Si-substituted Pca2₁ Hf0.5Zr0.5O2, 6.25% of cation sites (film orientation (111), biaxial strain 0%, one Hf15Zr15Si2O64 SQS, switching path: uniform, polar ↔ spacer layer swap) was studied in r²SCAN (remark: the same calculation in r2SCAN+rVV10 missed its lab check; another path to the same state is lower; real films switch at far lower fields), where its E_c (intrinsic, max. path slope, forward) equals 9.3 MV/cm and its intrinsic switching field from the maximum slope of the energy path, backward equals 10.0 MV/cm. Within r²SCAN, 6.25% Ce-substituted polar orthorhombic HfO2 (Pca21) with layer-by-layer dopant filling of adjacent cation planes normal to b (stress-free conditions, Hf30Ce2O64 computational cell, concerted polarization reversal of the whole cell via the tetragonal state) (remark: the same calculation in r2SCAN+rVV10 missed its lab check; real films switch at far lower fields) is found to have an E_c (intrinsic, max. path slope, forward) of 17.6 MV/cm and an intrinsic switching field from the maximum slope of the energy path, backward of 17.7 MV/cm. Within r²SCAN, wurtzite AlN with In on 16.7% of the cation sites (stress-free, one quasi-random Al40In8N48 cell, uniform polarization reversal through the layered hexagonal structure) (remark: the same calculation in r2SCAN+rVV10 missed its lab check; real films switch at far lower fields) is found to have an E_c (intrinsic, max. path slope, forward) of 36.7 MV/cm and an intrinsic switching field from the maximum slope of the energy path, backward of 36.6 MV/cm. ZrO2 in the polar orthorhombic Pca2_1 structure with Y replacing 12.5% and Ce replacing 6.25% of the cations, charge-balanced by vacancies on 3.12% of the O sites (σ = 0, Zr26Y4Ce2O62 SQS (one configuration), homogeneous P reversal through P4_2/nmc) was studied in PBEsol (remark: the same calculation in r2SCAN+rVV10 missed its lab check; the polar phase is strongly distorted; includes an atom's hop to another site; real films switch at far lower fields), where its E_c (intrinsic, max. path slope, forward) equals 6.6 MV/cm and its intrinsic switching field from the maximum slope of the energy path, backward equals 8.2 MV/cm. wurtzite-structure GaN containing 16.7 at.% magnesium and 16.7 at.% silicon relative to total cations (σ = 0, Ga32Mg8Si8N48 SQS (one configuration), homogeneous P reversal, wurtzite → h-BN-like → inverted wurtzite) was studied in PBEsol (remark: the same calculation in r2SCAN+rVV10 missed its lab check; real films switch at far lower fields), where its E_c (intrinsic, max. path slope, forward) equals 40.2 MV/cm and its intrinsic switching field from the maximum slope of the energy path, backward equals 41.6 MV/cm. w-GaN:Gd with Gd at 8.33% of cation sites (film orientation (0001), biaxial strain -2%, one Ga44Gd4N48 SQS, switching path: uniform, via layered hexagonal) was studied in r²SCAN (remark: the same calculation in r2SCAN+rVV10 missed its lab check; real films switch at far lower fields), where its E_c (intrinsic, max. path slope, forward) equals 50.8 MV/cm and its intrinsic switching field from the maximum slope of the energy path, backward equals 51.1 MV/cm. HfO2 in the polar orthorhombic Pca2_1 structure with Al replacing 6.25% and Sc replacing 6.25% of the cations, charge-balanced by vacancies on 3.12% of the O sites (0 GPa, one Hf28Al2Sc2O62 quasirandom supercell, spatially uniform +P to −P switching, cross-plane oxygen motion through Pbcm) was studied in r²SCAN (remark: the same calculation in r2SCAN+rVV10 missed its lab check; real films switch at far lower fields), where its E_c (intrinsic, max. path slope, forward) equals 18.5 MV/cm and its intrinsic switching field from the maximum slope of the energy path, backward equals 15.4 MV/cm. Within PBEsol, polar orthorhombic (Pca21) ZrO2 with Yb on 12.5% of the cation sites and compensating vacancies on 3.12% of the O sites (σ = 0, Zr28Yb4O62 SQS (one configuration), homogeneous P reversal through P4_2/nmc) (remark: the same calculation in r2SCAN+rVV10 missed its lab check; real films switch at far lower fields) is found to have an E_c (intrinsic, max. path slope, forward) of 7.7 MV/cm and an intrinsic switching field from the maximum slope of the energy path, backward of 8.4 MV/cm. polar orthorhombic (Pca21) ZrO2 with Ca on 3.12% of the cation sites and compensating vacancies on 1.56% of the O sites ((001) epitaxial film, biaxial strain of -3%, alloy modelled by one Zr31CaO63 SQS, spatially uniform switching by oxygen transit through the metal planes, via Pbcm) was studied in r²SCAN+rVV10 (remark: this method missed its lab check; real films switch at far lower fields), where its E_c (intrinsic, max. path slope, forward) equals 15.5 MV/cm and its intrinsic switching field from the maximum slope of the energy path, backward equals 16.5 MV/cm. Within PBEsol, Si-doped polar orthorhombic (Pca2_1) HfO2 with Si on 6.25% of the cation sites and uncompensated vacancies on 3.12% of the O sites (σ = 0, Hf30Si2O62 SQS (one configuration), homogeneous P reversal through P4_2/nmc) (remark: the same calculation in r2SCAN+rVV10 missed its lab check; the tetragonal structure is distorted; real films switch at far lower fields) is found to have an E_c (intrinsic, max. path slope, forward) of 17.0 MV/cm and an intrinsic switching field from the maximum slope of the energy path, backward of 11.6 MV/cm. wurtzite-structure AlN containing 16.7 at.% zinc and 16.7 at.% zirconium relative to total cations (σ = 0, Al32Zn8Zr8N48 SQS (one configuration), homogeneous P reversal, wurtzite → h-BN-like → inverted wurtzite) was studied in r²SCAN+rVV10 (remark: this method missed its lab check; real films switch at far lower fields), where its E_c (intrinsic, max. path slope, forward) equals 21.0 MV/cm and its intrinsic switching field from the maximum slope of the energy path, backward equals 20.5 MV/cm. Ti-substituted Pca2₁ ZrO2, 6.25% of cation sites ((001) epitaxial film, biaxial strain of +2%, alloy modelled by one Zr30Ti2O64 SQS, spatially uniform switching by oxygen transit through the metal planes, via Pbcm) was studied in LDA (remark: the same calculation in r2SCAN+rVV10 missed its lab check; real films switch at far lower fields), where its E_c (intrinsic, max. path slope, forward) equals 13.1 MV/cm and its intrinsic switching field from the maximum slope of the energy path, backward equals 13.0 MV/cm. Within r²SCAN+rVV10, wurtzite-structure GaN containing 8.33 at.% strontium and 8.33 at.% tin relative to total cations (σ = 0, Ga40Sr4Sn4N48 SQS (one configuration), homogeneous P reversal, wurtzite → h-BN-like → inverted wurtzite) (remark: this method missed its lab check; real films switch at far lower fields) is found to have an E_c (intrinsic, max. path slope, forward) of 39.0 MV/cm and an intrinsic switching field from the maximum slope of the energy path, backward of 36.2 MV/cm. polar orthorhombic (Pca21) ZrO2 with Mg on 3.12% of the cation sites and compensating vacancies on 1.56% of the O sites ((001) epitaxial film, biaxial strain of +3%, alloy modelled by one Zr31MgO63 SQS, spatially uniform switching by oxygen transit through the metal planes, via Pbcm) was studied in r²SCAN+rVV10 (remark: this method missed its lab check; real films switch at far lower fields), where its E_c (intrinsic, max. path slope, forward) equals 13.4 MV/cm and its intrinsic switching field from the maximum slope of the energy path, backward equals 13.4 MV/cm. wurtzite ZnO with Mg on 50% of the cation sites ((0001) film at 0% biaxial strain, one quasi-random Zn24Mg24O48 cell, uniform polarization reversal through the layered hexagonal structure) was studied in PBEsol (remark: the same calculation in r2SCAN+rVV10 missed its lab check; real films switch at far lower fields), where its E_c (intrinsic, max. path slope, forward) equals 21.0 MV/cm and its intrinsic switching field from the maximum slope of the energy path, backward equals 21.1 MV/cm. Within r²SCAN+rVV10, polar o-Hf0.5Zr0.5O2 co-doped on the cation sublattice with Gd (6.25%) and Ta (6.25%) (stress-free, one SQS (Hf14Zr14Gd2Ta2O64), homogeneous switching, polar layers become spacers and spacers become polar) (remark: this method missed its lab check; another path to the same state is lower; real films switch at far lower fields) is found to have an E_c (intrinsic, max. path slope, forward) of 13.5 MV/cm and an intrinsic switching field from the maximum slope of the energy path, backward of 14.2 MV/cm.